## LaB3C3 (Amm2, No. 38)
r2SCAN results
crystal density: 4.16 g/cm³
cohesive energy per atom: 6.70 eV/atom
DOS(EF): 0.299 per eV per atom

## La2Ti2O7 (P21)
r2SCAN results
static k value: 61.5
experiment: static permittivity = 60 (perovskite layer, ceramic)

## TaFeP (F-43m, No. 216)
r2SCAN results
crystal density: 10.55 g/cm³
energy relative to competing phases: 171 meV atom⁻¹
cohesive energy per atom: 5.90 eV/atom

## KLiZnO2 (C2/m, No. 12)
r2SCAN results
maximum eigenvalue of the hole effective-mass tensor: 27.6 m0
splitting between the top two valence bands at the VBM: 0.06 eV
closest approach in energy of the next band to the lowest conduction band in the vicinity of the CBM: 2.48 eV
minimum VB1–VB2 splitting over states near the VBM: 0.00 eV
energy separation between the CBM and the opposite-spin conduction band edge: 0.00 eV
energy separation between the VBM and the opposite-spin valence band edge: 0.00 eV

## BaIrP (P213, No. 198)
r2SCAN results
theoretical bandgap energy: 0.00 eV

## L10 NiZn (P4/mmm, No. 123), wavelength: 633, thickness: 10
r2SCAN, from the optical spectrum results
intraband plasma energy ħω_p: 6.21 eV

## Bi4O7 (P212121, No. 19)
r2SCAN+rVV10 results
E_f: -1.25 eV/atom

## BaPdHg (P63/mmc, No. 194)
r2SCAN results
volume per atom: 28.9 Å³ per atom

## magnesium monosulfide (P63mc, No. 186)
r2SCAN results
static k value: 6.3
experiment: MgS (rock salt, Fm-3m): static permittivity = 11

## Li2BaAs2 (I4/mmm)
r2SCAN+rVV10 results
crystal density: 4.60 g/cm³
cohesive energy per atom: 3.36 eV/atom

## GeO2 (I-42d)
r2SCAN results
crystal density: 3.62 g/cm³
energy relative to competing phases: 73 meV atom⁻¹
cohesive energy per atom: 4.93 eV/atom
experiment: GeO2 (phase not stated): density = 4.28 g/cm³, cohesive energy = 340.9 kcal/mol (atomization energy per formula unit)

## SrRh2Ga2 (I4/mmm, No. 139)
PBE results
E_f: -0.68 eV/atom

## Lu2HgS4 (Fd-3m), temperature: 300
Boltzmann equation in PET-MAD, on a structure that the potential relaxed and DFT didn't results
proportion of lattice thermal conductivity due to interband phonon tunnelling at room temperature (Boltzmann transport, machine-learned interatomic potential): 11 %
fraction of the scattering of heat-carrying phonons arising from four-phonon (4ph) processes at room temperature in a Boltzmann transport calculation with a machine learning interatomic potential (MLIP): 12 %
mean free path above which phonons carry half of the heat at room temperature (Boltzmann transport, machine-learned potential): 14.8 nm

## Zr3Ti3PtBi2 (P-62m, No. 189)
PBEsol results
volume per atom: 20.2 Å³ per atom

## rhodium diarsenide (Pa-3, No. 205)
PBEsol results
theoretical bandgap energy: 0.00 eV
experiment: RhAs2 (P21/c): optical gap = 1.15 eV (300 K, direct)

## anticotunnite dicesium selenide
r2SCAN results
theoretical bandgap energy: 2.44 eV

## Zn2NCl (Ima2)
r2SCAN+rVV10 results
crystal density: 4.46 g/cm³
energy relative to competing phases: 45 meV atom⁻¹
cohesive energy per atom: 3.00 eV/atom

## TlVO2F2 (P21)
PBE0 results
theoretical minimum vertical gap between the valence and conduction bands: 4.31 eV
theoretical band gap with SOC: 4.16 eV
crystal density: 5.28 g/cm³

## lead hafnium oxide (R3m, No. 160)
r2SCAN results
remark: without LO-TO splitting
ω_max(Γ): 579 1/cm

## TlPO2F2 (I41)
r2SCAN results
E_f: -2.29 eV/atom

## AlO(OH) (Pmn21)
r2SCAN results
crystal density: 3.53 g/cm³
energy relative to competing phases: 26 meV atom⁻¹
cohesive energy per atom: 5.37 eV/atom
experiment: density = 3.533 g/cm³ (δ)

## LiSrLaCl6 (P3, No. 143)
r2SCAN+rVV10 results
static k value: 13.1

## ScTaRu2 (Fm-3m, No. 225)
PBEsol results
E_f: -0.60 eV/atom

## HgGaBSe4 (Pc)
r2SCAN+rVV10 results
crystal density: 6.36 g/cm³
energy relative to competing phases: 14 meV atom⁻¹
cohesive energy per atom: 3.37 eV/atom

## CeCl2F6 (Cm)
HSE06 results
theoretical minimum vertical gap between the valence and conduction bands: 2.31 eV

## Ti3Si (Pm-3n)
PBEsol results
ωln: 19.7 meV
defect-free London length λL: 73 nm
coherence length ξ of the defect-free superconductor: 7 nm
relative width of the superconducting gap distribution on the Fermi surface: 35 %
electron–phonon coupling constant times mean square phonon energy: 572 meV²

## SbS2 (C2/m, No. 12)
r2SCAN+rVV10 results
lowest zone-center optical phonon frequency: 45 1/cm
highest zone-centre phonon wavenumber with the longitudinal-optical (LO) correction: 479 1/cm
mean polar phonon frequency: 46 1/cm

## ferroelectric sodium nitrite
HSE06 results
theoretical minimum vertical gap between the valence and conduction bands: 4.59 eV
experiment: optical gap = 3.14 eV (single crystal, 298 K, approximate, optical absorption edge)

## PbPtSe (P3121)
r2SCAN results
energy relative to competing phases: 31 meV atom⁻¹
DOS(EF): 0.32 per eV per atom

## Cs2InAlCl6 (Fm-3m)
r2SCAN+rVV10 results
net magnetization: 0.00 μB/atom

## Sr3Cu2As2F2 (R-3m, No. 166)
the Wannier-Mott model (on r2SCAN's masses and permittivity) results
Wannier-Mott exciton radius: 32.2 angstrom
Wannier-Mott exciton binding energy: 0.031 eV

## Ti3Tc2C4 (R-3m)
r2SCAN results
crystal density: 6.71 g/cm³
cohesive energy per atom: 6.93 eV/atom
DOS(EF): 0.294 per eV per atom